First-principles data

Task: estimate the MACE-MPA-0 (machine-learned potential) result for rhombohedral FeMn2SnO6 (R3) (remark: not the ground state).
Answer: lowest zone-center optical phonon frequency (negative if imaginary) 138.4 cm⁻¹

Task: estimate the DFT (r2SCAN) result for GeSn5N8 (F-43m) (+3% uniaxial strain along [001], other dimensions held) (remark: doubtful).
Answer: hole eff. mass (directional harmonic avg.) 0.774 m_0

Task: estimate the DFT-PBEsol result for TiSi2C3 (Cmc21) (remark: without LO-TO splitting).
Answer: highest Γ-point phonon frequency 822 cm⁻¹

Task: estimate the DFT-PBEsol result for monoclinic ScGa3O6 (Cm) (under biaxial strain of +3% in the (001) plane) (remark: doubtful).
Answer: hole eff. mass (directional harmonic avg.) 1.027 m_0

Q: What does MACE-MPA-0 (machine-learned potential) give for trigonal ordered Sn1.25Ge0.75C (P3m1)?
A: The lowest zone-center optical phonon frequency (negative if imaginary) is 15.26 cm⁻¹.

Q: What does PET-OMAD-S (machine-learned potential) give for orthorhombic W2MoO9 (Cmmm)?
A: The lowest zone-center optical phonon frequency (negative if imaginary) is -306.1 cm⁻¹.

Task: estimate the GFN1-xTB (tight binding) result for InGa4AlN6 (Cm) (+2% biaxial strain in the (010) plane).
Answer: strain energy 6.031 meV/atom and average in-plane stress (tensile positive) 3.510 GPa

Task: estimate the DFT (r2SCAN) result for tetragonal SrZrO2I2 (P4mm) (remark: doubtful).
Answer: hole eff. mass (directional harmonic avg.) 0.767 m_0

Q: What does DFT (LDA) give for orthorhombic Pb2SnTiO6 (Pmm2) (remark: doubtful)?
A: The CBM effective mass is 0.75 m_0.

Task: estimate the WC result for cubic KLaHfRuO6 (F-43m).
Answer: mean density of states in a window of roughly ±0.2 eV centred on EF 0.290 states/eV per atom, spin polarization P close to the Fermi level -63.17 % and highest spin moment of any atom 1.214 Bohr magnetons

Task: estimate the AM05 result for cubic Ag2NiSn (Fm-3m).
Answer: E_f 0.13 eV per atom

Task: estimate the Stillinger-Weber (force field) result for rhombohedral HgZnSSe (R3m) (at p = 4 GPa).
Answer: average volume per atom 22.5 Å3/atom

Task: estimate the DFT-PBE result for monoclinic Ag5NiSn2 (Pm).
Answer: mean density of states in a window of roughly ±0.2 eV centred on EF 0.375 states/eV per atom

Task: estimate the DFT-PBEsol result for trigonal Mg3Cd5S7Se (P3m1) (keeping the Mg3Zn5S7Se lattice).
Answer: calculated minimum vertical band gap 1.437 eV

Q: What does DFT (r2SCAN) give for orthorhombic Ge2HfTiO6 (Amm2)?
A: The calculated minimum vertical band gap is 2.733 eV.

Task: estimate the MACE-MPA-0 (machine-learned potential) result for orthorhombic CoRu2Si6 (Immm).
Answer: average volume per atom 14.2 Å3/atom

Task: estimate the DFT (r2SCAN) result for monoclinic ZrTa2C3 (P21/m) (uniaxial [001] strain of +1%).
Answer: average volume per atom 11.7 Å3/atom

Task: estimate the DFT-PBE result for cubic barium metatitanate (under biaxial strain of +3% in the (001) plane).
Answer: calculated E_gap 1.59 eV
As measured, unstrained BaTiO3 (Pm-3m) has a band gap of 3.41 eV (thermal gap from high-temperature equilibrium conductivity (above 600 C), conductivity minimum vs PO2).

Task: estimate the optB88-vdW result for Nb2VN3 (P-6m2).
Answer: mean density of states in a window of roughly ±0.4 eV centred on EF 0.209 states/eV per atom

Task: estimate the DFT-PBE result for orthorhombic ScIn2GaN4 (Cmmm) (uniaxial [001] strain of +0.75%).
Answer: average volume per atom 12.0 Å3/atom

Q: What does DFT-PBEsol give for orthorhombic Mg10AlAs (Amm2) (uniaxial [010] strain of +1.2%) (remark: doubtful)?
A: The strain energy is 0.639 meV/atom.

Q: What does PET-MAD-S 1.6 (machine-learned potential) give for monoclinic In2AlAsSb2 (C2/m)?
A: The E_f is -0.01 eV per atom.

Q: What does DFT-PBEsol give for orthorhombic ordered Ge0.375Si0.625 (Amm2) (under biaxial strain of -1% in the (100) plane)?
A: The strain energy is 2.488 meV/atom and the average in-plane stress (tensile positive) is -1.918 GPa.

Task: estimate the MACE-MPA-0 (machine-learned potential) result for tetragonal Sr2NbTiO6 (P4/mmm) (at p = 2 GPa).
Answer: average volume per atom 12.8 Å3/atom

Q: What does MACE-MPA-0 (machine-learned potential) give for rhombohedral ordered Mg0.5Zn0.5O (R-3m) (remark: without LO-TO splitting)?
A: The highest Γ-point phonon frequency is 512 cm⁻¹.

Task: estimate the DFT-PBE result for cubic Ba2ZrTiO6 (Fm-3m) (remark: doubtful).
Answer: static dielectric constant ε0 268.4

Q: What does rev-vdW-DF2 give for cubic SnSi2 (Fm-3m)?
A: The mean density of states in a window of roughly ±0.2 eV centred on EF is 0.619 states/eV per atom and the average vF is 10.35 10⁵ m/s.

Q: What does GFN1-xTB (tight binding) give for trigonal ordered In0.5Ga0.5P (P3m1)?
A: The compression modulus is 71 GPa.

Q: What does DFT-PBE give for Ga2Al2NAs3 (Cm)?
A: The mean distance d_avg of the 4 nearest atoms from the N site is 2.092 angstrom.

Q: What does DFT-PBEsol give for orthorhombic FeNiB2 (Imma)?
A: The mean density of states in a window of roughly ±0.4 eV centred on EF is 0.500 states/eV per atom, the spin polarization P close to the Fermi level is -34.28 %, the highest spin moment of any atom is 0.794 Bohr magnetons and the energy difference ΔE with respect to the I-4m2 ordered configuration is -9.665 meV/atom.

Task: estimate the DFT-PBEsol result for trigonal Co2PdNi3 (P3m1) (under biaxial strain of -1.5% in the (0001) plane).
Answer: net magnetic moment μ 0.92 μB per atom

Task: estimate the PET-OMat-S (machine-learned potential) result for InGaN2 (P3m1).
Answer: stiffness matrix element C44 61.33 GPa